DFT results

Calculations on MnPd4 in I4/m with HSE06 hybrid DFT (remark: not the ground state; doubtful: it includes the strain energy of another functional's geometry) yield a formation energy of -0.44 eV/atom.
Calculations on a sheet of Sn3S5Se in P31m (1 layer) with DFT-LDA yield a formation energy of -0.41 eV/atom.
Calculations on AuPtW in No. 129 with r²SCAN+rVV10 (remark: doubtful: it includes the strain energy of another functional's geometry) yield a formation energy of -0.11 eV/atom.
Calculations on Zn5TiZr4 in No. 123 with DFT-LDA (remark: doubtful: it includes the strain energy of another functional's geometry) yield a formation energy of -0.28 eV/atom.
With DFT-LDA, we obtain for AuCs5As2 in No. 166 (remark: doubtful: it includes the strain energy of another functional's geometry) a formation energy of -0.46 eV/atom.
With DFT-LDA, we obtain for antifluorite lithium oxide (remark: doubtful: it includes the strain energy of another functional's geometry) a formation energy of -2.04 eV/atom. In the lab, it shows a formation enthalpy of -599 kJ/mol (298 K).
Calculations on In7Ir2Ca in No. 139 with optB88-vdW (remark: doubtful: it includes the strain energy of another functional's geometry) yield a formation energy of -0.20 eV/atom.
With DFT (PBEsol), we obtain for GaCuPt4 in No. 12 a formation energy of -0.33 eV/atom.